Computed values

r²SCAN+rVV10 gives a W vacancy near the interface of amorphous HfO2 on monolayer WSe2 (3.2 Å into the monolayer WSe2 from interface 2, at a site bonded to 6 Se) (remark: one site in one model; the carrier is trapped on other atoms nearby; not converged with the cell's size; a broken-symmetry spin state; the same calculation in HSE06 missed its lab check) an E(-2/-3) − E_v, 1L-WSe2 of 0.90 eV.